{"formula": "Al2STe2", "sg": "Imm2", "xc": "PBEsol", "calculated band gap [eV]": 2.12}
{"formula": "tetragonal triiron boride (Fe3B)", "sg": "I-42m, #121", "case": "-2.4% (100) biaxial strain", "xc": "HISS", "density of states within about 0.4 eV of the Fermi level [states/eV per atom]": 0.245, "spin polarisation near the Fermi level [%]": -24.97, "largest spin moment on one atom [μB]": 2.953}